rev-vdW-DF2 run on elementary step SiH₃Cl(ads) → SiH₃(ads) + Cl(ads) on CsCl-structured RuSi(110) terminated by both Ru and Si, at PF₃ precoverage of 3.1 nm⁻², cell cross-section 0.97 nm^2 (remark: this method missed its lab check on clean surfaces' barriers; the barrier may be too high, as the path starts above the reactants' lowest state) finished: reverse Ea relative to isolated adsorbed products = 0.53 eV, apparent activation energy relative to the gas-phase reactant = -0.63 eV, transition-state energy relative to that on the clean surface, both referenced to the gas phase = 0.26 eV
ωB97M-V//ωB97X-D3(BJ) run on intermediate of the gas-phase ligand exchange Nb(CH3O)5 + SiH3N(CH3)2 → Nb(N(CH3)2)(CH3O)4 + SiH3OCH3, spin multiplicity 1, containing both the breaking and the forming bonds (remark: not checked against measurements) finished: relative enthalpy ΔH at 298 K (isolated reactants taken as zero) = -65.6 kJ/mol
r²SCAN ΔSCF on HSE06 geometries run on GaN(0001)–HfO₂ interface structure, Ga atom (bonded to 4 N at 1.93 to 2.01 Å; 2.0 Å from the defect's centre; 1.5 Å into the GaN from the interface at the N face (000-1) of GaN) at an N dangling bond (backed by three Ga) (charge +1; 0.9 Å into the GaN from the interface at the N face (000-1) of GaN) in a stack (remark: atoms' shifts narrowly missed their lab check; one small model of the interface; the defect has rebonded away from its first site) finished: EB(Ga 2p) − ⟨EB⟩(Ga 2p inside defect-free GaN) = 0.06 eV
ωB97M-V//ωB97X-D3(BJ) run on the gas-phase dissociation ScCl2(NMe2)⁻ → ScCl(NMe2) + Cl⁻ (remark: not checked against measurements) finished: energy change on dissociation at 0 K = 2.94 eV
ωB97M-V/SMD//B3LYP-D4 run on the second transition state in the aqueous cleavage of the Si-H bond of Si(OSiH3)3-H (a cluster model of silicon's native oxide) by water (helped by ethylenediamine), 3 further explicit waters, etchant at 1 mol/L, associative path; at this point: Si-H breaks and 2 H transfers finished: charge of the departing H atom in the intrinsic atomic orbital basis = -0.33 e
LAK on r²SCAN geometries run on amorphous oxide with a metal composition of In:Ga:Zn = 10:1:1, O atom (bonded to 2 In and 1 Zn at 1.91 to 2.11 Å), defect-free quenched configuration #5 (remark: such values missed their lab check; a learned potential made the glass) finished: ¹⁷O quadrupolar coupling constant C_Q = 3.90 MHz
rev-vdW-DF2 run on WF₆ on the unpassivated, W-terminated (0001) surface of WC, coverage 1.14 per nm², reacted: split into WF4 (on W) and 2 × F (on W), 2 W-F bonds opened (remark: the same calculation in r2SCAN+rVV10 missed its lab check; other products may be lower) finished: reactive chemisorption energy, gas-phase reference (negative = exothermic) = -2.97 eV
r²SCAN ΔSCF on r²SCAN+rVV10 geometries run on hydroxylated monoclinic ZrO2(001), with 7.5 bridging OH per nm², surface O atom (bonded to 2 Zr, and to Al of the adsorbate; 0.1 Å below the adsorbate-free surface's top heavy atom) beside the adsorbed product of the step O-H* + AlEt3 → O-AlEt2* + C2H6, coverage 0.93 per nm² (remark: its lab check passed, but had no case like this; the product may have lower forms) finished: O 1s BE (vs. E_vac of the adsorbate-free surface, one-point calibration to experiment) = 534.72 eV, ΔBE(O 1s) vs. the substrate peak = -0.30 eV, initial-state component of the O 1s binding energy shift with respect to the substrate line = -0.72 eV, screening component of the substrate-referenced oxygen 1s binding-energy shift = 0.42 eV
transition-state theory on HSE06-D3(BJ)//r²SCAN+rVV10 run on (100) germanium with a 2×1 dimer reconstruction and every dimer atom singly H-terminated, etch step (*Ge)2(*GeH)Ge(OH) + H2O(g) + H2O(g) → (*Ge)2Ge(OH)2 + *GeH2 + H2O(g) (H2O breaking the Ge-Ge dimer bond, with a second H2O as the proton's relay), supercell cross-section 1.28 nm² (remark: r2SCAN+rVV10 missed its lab check on barriers) finished: log₁₀[k(25 °C)/s⁻¹] for reaction from the adsorbed complex = -6.8, log₁₀[k(250 °C)/s⁻¹] for reaction from the adsorbed complex = 1.0, log₁₀[k(600 °C)/s⁻¹] for reaction from the adsorbed complex = 5.2
r²SCAN+rVV10 on rescaled rev-vdW-DF2 geometries run on Mg_Si in Ti₅Si₃(0001) (Si/Ti-terminated, site depth 2.6 Å) (remark: the same calculation in rev-vdW-DF2 missed its lab check on pure metals; the slab may have a lower magnetic state; run without spin, though it may be magnetic) finished: Mg_Si defect formation energy with chemical potentials from solid Mg and solid Si = 3.36 eV
RPBE ΔSCF on r²SCAN+rVV10 geometries run on clean (110) surface of molybdenum, S atom (bonded to 4 Mo of the surface) of reacted SF4 (split into S (on Mo) and 4 × F (on Mo)), adsorption density 0.89 nm⁻² (remark: not checked against measurements; other products may be lower) finished: S 2p3/2 BE shift from S with 4 bonded F neighbors in SF₄ vapor (WF of the adsorbate-free surface added) = -10.87 eV
HSE06 run on m-HfO₂, Al(Hf)–Ta(Hf) complex, charge +1, spin 1/2, about C1 symmetry, nucleus: O with 1 Al at 2.08 Å and 2 Hf at 2.28 to 2.31 Å, with the most spin (remark: a lower, rearranged state exists) finished: ¹⁷O A_iso = -50.6 MHz, ¹⁷O anisotropic HFCC A_aniso (A∥ = A_iso + 2A_aniso) = -128 MHz, quadrupolar coupling constant χ of oxygen-17 = -14.3 MHz, EFG asymmetry parameter η = 0.24, Voronoi atomic spin population ρ = 0.873 electrons, spin-up minus spin-down s occupation in the atom's PAW sphere = 0.013 electrons
HSE06 ΔSCF run on Hf₀.₅Zr₀.₅O₂/SiO₂ bilayer on (001) silicon, O atom (bonded to 1 H at 0.98 Å, 1 Zr at 2.25 Å and 2 Hf at 2.27 Å; bonded to the added H; 4.4 Å into the amorphous Hf0.5Zr0.5O2 from the SiO2/Hf0.5Zr0.5O2 interface nearest the channel's upper face) at interstitial H (charge +1; 4.9 Å into the amorphous Hf0.5Zr0.5O2 from the SiO2/Hf0.5Zr0.5O2 interface nearest the channel's upper face) in a stack (remark: atoms' shifts narrowly missed their lab check; one small model of the interface; a final state kept from drawing electrons into an empty level; includes this model's interface dipole) finished: O 1s core-level shift relative to the mean binding energy inside the defect-free amorphous SiO₂ on the channel's upper face = 0.56 eV
r²SCAN+rVV10 run on otherwise H-terminated Si(111), band of the bend of SiH bonded to three Si (2 modes per cell) at the reacting site after the step Si2H6(g) → Si2H5* + H* (at two neighbouring top atoms (bare Si and bare Si)), supercell cross-section 1.2 nm² (remark: not checked against measurements; the product may have lower forms) finished: out-of-plane IR intensity per cell = 0.3 km/mol
DD-r²SCAN run on β-Ga2O3 in C2/m, Zr on Ga's site next to a vacancy of Ga, in its lowest form at each charge (remark: the supercell may bias an open shell's anisotropy; not checked against measurements) finished: lowest eigenvalue of the elastic dipole tensor in charge state 0 (positive for lattice expansion) = 2.0 eV, P2 (q = 0), elastic dipole tensor eigenvalue with P1 ≤ P2 ≤ P3 (positive for expansion) = 4.3 eV, maximum eigenvalue of the elastic dipole tensor Pij for q = 0 (positive = expansive) = 12.1 eV
RPBE+D4 run on C substituting for Si at the coincidence interface of Si-terminated CoSi2(111) with two sheets of graphene, one solute atom per 1.10 nm², matched at 3:7 surface cells, rotated by 10.9°, graphene strained by 0.1% and 0.1% (remark: not checked against measurements; an idealized interface, with no sites tried inside the graphene) finished: lowest segregation energy, referenced to a substitutional site in bulk CoSi₂ (negative values favour segregation) = -0.91 eV
r2SCAN run on IrSi in Pnma, palladium diffusion by exchange with a vacancy, Si-site species + V_Si pair, cell setting with b < a < c (remark: not checked against measurements) finished: vacancy–solute binding energy, positive for attraction = 0.51 eV
r2SCAN run on H-decorated O vacancy close to the interface of SiO₂ on Si(001), distance from interface 1 into the amorphous SiO₂: 0.5 Å (remark: one site in one model; not checked against measurements) finished: binding energy of H referenced to interstitial H (2.3 Å into the amorphous SiO₂), Fermi energy at the VBM of Si, positive = bound = 0.89 eV, binding energy of H relative to an interstitial H 2.3 Å into the amorphous SiO₂, EF at midgap of Si (positive = bound) = 0.75 eV
rev-vdW-DF2 run on cluster of 4 Mg atoms on the bare GaN(101̄0) surface, minimum-energy configuration found, non-reacted with the surface (remark: the same calculation in r2SCAN+rVV10 missed its lab check) finished: formation energy per atom with respect to bulk metal = -0.23 eV, E_bind per atom, free-atom reference (positive = stable) = 1.60 eV, reaction energy for dissociation into adsorbed fragments of 2 and 2 atoms = 0.36 eV
r²SCAN+rVV10 + transition-state theory with a kT/h prefactor run on O vacancy near the SiO₂/polar-Al₀.₂₅Ga₀.₇₅N interfaces, 5.9 Å into the amorphous SiO2 from interface 1, the metal face, (0001), of Al0.25Ga0.75N against SiO2, total charge 0, reaction: among the atoms of Si-Si + H2, a step that breaks H-H and forms Si-H and Si-H (remark: one path at one site in one model; a more direct path may be much lower; may include a change elsewhere in the stack; the reactants have a lower arrangement; not checked against measurements) finished: decadic logarithm of the forward rate constant in 1/s, corrected for zero-point energy, at 125 °C = -6.7, decadic logarithm of the forward rate constant in 1/s, corrected for zero-point energy, at 400 °C = 1.5
r2SCAN run on amorphous oxide with a metal composition of In:Ga:Zn = 3:2:1, Zn atom (bonded to 5 O; 3.89 Å from the defect) at interstitial H (charge -1; as H on metal; nearest metals In at 1.9 Å, In at 2.2 Å, In at 2.7 Å, In at 2.8 Å and Ga at 2.9 Å) (remark: such values missed their lab check; a learned potential made the glass; usually not the lowest form at this charge) finished: ⁶⁷Zn quadrupolar coupling constant C_Q = -22.5 MHz, EFG asymmetry parameter η = 0.21
ωB97M-V/C-PCM//B3LYP-D4 run on Ta–O bond cleavage in TaO(OH)₂-OTaO(OH)₂ (a cluster model of Ta₂O₅) by F⁻ in aqueous solution, 3 extra explicit H2O, [etchant] = 1 M, incoming ligand coordinates to the metal first (remark: this method missed its lab check; includes the metal's uptake of water; the metal may hold too few waters; forms with a further bridge, which can be much lower, were left out) finished: G_rel of the reactant complex (RC) at 25 °C, with the infinitely separated reactants set to zero = -113.6 kJ/mol, ΔG of TS1 for Ta-F bond formation at 25 °C with respect to the separate reactants = -108.6 kJ/mol, Gibbs free energy of the intermediate (bond intact, new non-water ligand on the metal) relative to the separated reactants at 25 °C = -175.1 kJ/mol, ΔG(isolated reactants → transition state 2) for cleavage of the Ta–O bond at 25 °C = -99.9 kJ/mol
HSE06 run on F_ad on free-standing ML 2H-WTe₂ (remark: not checked against measurements) finished: defect formation energy in the neutral charge state, with the chemical potential set by F₂ gas = -1.07 eV
r2SCAN run on amorphous In-Zn-O with In:Zn = 5:1, In atom (bonded to 5 O; 3.93 Å from the defect) at an O vacancy holding two H (charge +2; as one H on metal and a hydroxyl; the missing O was bonded to 2 In and 1 Zn; nearest metals Zn at 1.9 Å, In at 2.3 Å, In at 2.5 Å, Zn at 2.7 Å and In at 3.4 Å) (remark: such values missed their lab check, which had only other elements; a learned potential made the glass; the sign means little, as η is near 1) finished: nuclear quadrupole interaction constant C_Q(¹¹⁵In) = -212 MHz, EFG asymmetry parameter η = 0.99